{"formula": "amorphous oxide with a metal composition of In:Ga:Zn = 1:1:2", "case": "O atom (bonded to 4 Zn; 3.06 Å from the defect) at interstitial H (charge -1; as H on metal; nearest metals Ga at 1.6 Å, Zn at 2.1 Å, Zn at 3.0 Å, In at 3.2 Å and Zn at 3.3 Å)", "xc": "LAK on r2SCAN geometries", "remark": "such values missed their lab check; a learned potential made the glass; usually not the lowest form at this charge; includes a lasting rearrangement of the glass; the sign means little, as η is near 1", "quadrupole coupling C_Q of ¹⁷O [MHz]": 1.13}
{"formula": "amorphous oxide with a metal composition of In:Ga:Zn = 3:1:2", "case": "O atom (bonded to 2 In and 2 Zn; 3.61 Å from the defect) at an O vacancy (charge +2; the missing O was bonded to 2 In and 2 Zn; nearest metals Zn at 1.9 Å, In at 2.2 Å, In at 2.3 Å, Zn at 2.5 Å and In at 3.6 Å)", "xc": "r2SCAN meta-GGA", "remark": "such values missed their lab check; a learned potential made the glass", "quadrupole coupling C_Q of ¹⁷O [MHz]": -2.92, "field-gradient asymmetry η": 0.79}
{"formula": "amorphous In-Zn oxide (In:Zn = 5:1)", "case": "O atom (bonded to 2 In and 1 Zn; 1.77 Å from the defect) at interstitial H (charge -1; as a hydroxyl; nearest metals Zn at 2.1 Å, In at 2.5 Å, In at 2.5 Å, In at 2.6 Å and In at 3.2 Å)", "xc": "LAK on r2SCAN geometries", "remark": "such values missed their lab check; a learned potential made the glass; it may ionize in a larger cell; metals trap two of the electrons, and in HSE06 such forms are almost never as stable as charge +1", "quadrupole coupling C_Q of ¹⁷O [MHz]": 4.08}
{"formula": "amorphous oxide with a metal composition of In:Ga:Zn = 1:3:2", "case": "O atom (bonded to 2 Ga and 1 Zn; 3.41 Å from the defect) at interstitial H (charge -1; as a hydroxyl; nearest metals Zn at 2.2 Å, Ga at 2.5 Å, Ga at 2.7 Å, In at 2.8 Å and Ga at 3.0 Å)", "xc": "r2SCAN meta-GGA", "remark": "such values missed their lab check; a learned potential made the glass; it may ionize in a larger cell; metals trap two of the electrons, and in HSE06 such forms are almost never as stable as charge +1; includes a lasting rearrangement of the glass", "quadrupole coupling C_Q of ¹⁷O [MHz]": 5.17, "field-gradient asymmetry η": 0.14}